Computed values

Within LAK on r2SCAN geometries, InAlP2 (P-4m2) with Sn on 6.25% of the In sites (6.8×10²⁰ cm⁻³) (ordered alloy, periodic array of neutral dopants, at the undoped r2SCAN lattice, no spin-orbit coupling) (remark: not checked against measurements; its carriers are neither clearly free nor bound) is found to have an energy of the conduction valley at 0.21 of the way from Γ to Z relative to the band edge in the undoped host of 0.137 eV, a doping-induced change in the energy of the conduction valley at 0.21 of the way along Γ→Z relative to the CBM of -0.003 eV and an undoped-host energy of the conduction-band valley at R measured from the conduction band minimum of 0.323 eV.